The (Li_i + Sr_Hf) complex in baddeleyite-type HfO2 (charge 0, spin 1/2, about C1 symmetry, nucleus: O with 3 Hf at 2.03 to 2.13 Å, 2.77 Å from the atom with the most spin) was studied in DD-PBE0 on HSE06 geometries (remark: this charge is never the stable one; the sign means little, as η is near 1), where its ¹⁷O CQ equals -0.69 MHz.
The (C_O + Al_Zr) complex in ordered Hf0.5Zr0.5O2 (Pc, no. 7) (polar orthorhombic phase, Hf and Zr in alternate (001) planes, charge 0, spin 1/2, on the O site with 1 Hf and 2 Zr at a mean 2.11 Å, about C1 symmetry, nucleus: O with 1 Zr at 2.03 Å and 2 Hf at 2.04 to 2.12 Å, 3.07 Å from the atom with the most spin) was studied in PBEsol on HSE06 geometries (remark: the sign means little, as η is near 1), where its ¹⁷O CQ equals -0.70 MHz.
Within r²SCAN on HSE06 geometries, the (Mg_Al + C_Al) complex in α-Al2O3 (R-3c, no. 167) (charge -1, spin 1/2, about C1 symmetry, nucleus: O with 1 C at 1.41 Å and 3 Al at 1.95 to 2.13 Å, 1.41 Å from the atom with the most spin) is found to have a ¹⁷O CQ of -8.82 MHz and a Voronoi spin population of the atom of 0.051 electrons.
Within r²SCAN on HSE06 geometries, the Tc_Zr defect in m-ZrO2 (charge +2, spin 1/2, about C1 symmetry, nucleus: O with 1 Tc at 1.98 Å and 2 Zr at 2.12 to 2.13 Å, 1.98 Å from the atom with the most spin) is found to have a ¹⁷O CQ of -4.81 MHz and a Voronoi spin population of the atom of 0.014 electrons.